Computed values

With HSE, we obtain for H in an interstitial position complexed with a substitutional Ca impurity at the Al site in α-aluminium oxide (charge +2, spin 1, about C1 symmetry, nucleus: O with 3 Al at 1.86 to 1.94 Å and 1 Ca at 2.15 Å, 2.15 Å from the atom with the most spin) a net p spin on the atom (in its PAW sphere) of 0.337 electrons.
Calculations on a substitutional N impurity at the O site complexed with a substitutional Ge impurity at the Y site in cubic yttrium(III) oxide (charge +1, spin 1/2, on the Y site with 6 O at a mean 2.28 Å, about C1 symmetry, nucleus: O with 3 Y at 2.18 to 2.22 Å, 2.75 Å from the atom with the most spin) with HSE yield a net p spin on the atom (in its PAW sphere) of 0.064 electrons.
With HSE, we obtain for Y on Ge's site next to a vacancy of O in α-quartz GeO2 (space group P3121) (charge 0, spin 1/2, about C1 symmetry, nucleus: O with 2 Ge at 1.77 to 1.78 Å and 1 Y at 2.90 Å, 1.78 Å from the atom with the most spin) (remark: this charge is never the stable one) a net p spin on the atom (in its PAW sphere) of 0.082 electrons.
With HSE, we obtain for Na in an interstitial position complexed with a substitutional S impurity at the O site in quartz (silicon dioxide) (space group P3_221, no. 154) (charge 0, spin 1/2, about C1 symmetry, nucleus: O with 2 Si at 1.59 to 1.73 Å and 1 Na at 2.48 Å, 1.73 Å from the atom with the most spin) a net p spin on the atom (in its PAW sphere) of 0.080 electrons.
With HSE, we obtain for a substitutional N impurity at the O site complexed with a substitutional In impurity at the Hf site in m-hafnium dioxide (charge -1, spin 1/2, on the O site with 3 Hf at a mean 2.08 Å, about C1 symmetry, nucleus: O with 3 Hf at 2.04 to 2.14 Å, 2.81 Å from the atom with the most spin) (remark: this charge is never the stable one) a net p spin on the atom (in its PAW sphere) of 0.024 electrons.